Computed values

formula & system & theory & remark & result \\
\hline
Gd-doped polar orthorhombic ZrO₂ (Pca2₁) with Gd on 6.25% of cation sites and charge-compensating vacancies on 1.56% of O sites & (001) film at +1% biaxial strain, one quasi-random Zr30Gd2O63 cell, uniform polarization reversal with the polar and spacer layers swapping roles & DFT-LDA & the same calculation in r2SCAN+rVV10 missed its lab check; real films switch at far lower fields & intrinsic switching field from the maximum slope of the energy path, forward 5.2 MV/cm; intrinsic switching field from the maximum slope of the energy path, backward 5.4 MV/cm \\
aqueous cleavage of the Si-O bond of Si(CH3)3-OSi(OH)3 (a cluster model of a silylated oxide or low-k film) by H3PO4 & 3 further explicit waters, etchant at 1 mol/L, direct path with no adduct & LC-ωPBE-D3(BJ)/SMD//B3LYP-D4 & this method missed its lab check; the change with temperature is unreliable & log10 of the per-bond transition state theory rate in s⁻¹ at 80 °C in 1 M etchant -4.5; log10 of the per-bond transition state theory rate in s⁻¹ at 160 °C in 1 M etchant -3.2 \\
amorphous AlF3 & reaction AlCl3* → Al vacancy + AlCl3(g) at a top Al atom (originally bonded to 5 F), 1.39 nm² cell & rev-vdW-DF2//r²SCAN+rVV10 & not checked against measurements; a state may be metastable; one site of one small amorphous model & energy change on desorption of the etch product 2.79 eV \\
CsCl-type PdCu & - & r²SCAN+SOC & not checked against measurements & squared intraband plasma frequency in energy units, ħ²ω_p² 33.5 eV² \\
amorphous SiO2 with 4.1 OH per nm² & HfI4 adsorbed on a full inhibitor layer of bis(dimethylamino)dimethylsilane (bound by SiMe2(NMe2)2 + H* → SiC4H12N* + C2H7N; 2.1 per nm²), 1.45 nm² cell, gas at 10 Pa & transition-state theory on optB88-vdW//r²SCAN+rVV10 & not checked against measurements; one patch of a glass that a learned potential made; the slab has a lower form; with estimated vibrations & common logarithm of the fraction of sites occupied by the intact molecule at equilibrium at 250 °C, disregarding reactions -8.9 \\
amorphous TiO2 with 4.1 OH per nm² & reaction O-H* + SiMe2(NMe2)2 → O-SiMe2(NMe2)* + HNMe2 (SiMe2(NMe2)2 = bis(dimethylamino)dimethylsilane), 1.46 nm² cell & r²SCAN+rVV10 & one patch of a glass that a learned potential made & length of the new Si-O bond in the product 1.65 angstrom \\
HfO₂ in the polar orthorhombic Pca2_1 structure with Zr replacing 75% of the cations, the dopants filling adjacent (001) cation planes of the polar phase in turn & stress-free, Zr24Hf8O64 cell, uniform polarization reversal with the polar and spacer layers swapping roles & GGA-PBEsol & the same calculation in r2SCAN+rVV10 missed its lab check; another path to the same state is lower; real films switch at far lower fields & intrinsic switching field from the maximum slope of the energy path, forward 16.7 MV/cm; intrinsic switching field from the maximum slope of the energy path, backward 16.7 MV/cm \\
4H-SiC & nitrogen-vacancy pair (N_C–Va_C), in the lowest form on its migration path & GGA-PBEsol & a rival form or path lies close; not checked against measurements & lowest of the three principal elastic dipole components, charge -1, Fermi level pinned to the VBM (positive = lattice dilation) -25.3 eV; middle eigenvalue of the elastic dipole tensor, charge state -1, EF at the valence band maximum (positive for lattice expansion) 0.5 eV; largest principal elastic dipole component, q = -1, Fermi level referenced to and set at the VBM (positive sign for lattice dilation) 14.0 eV \\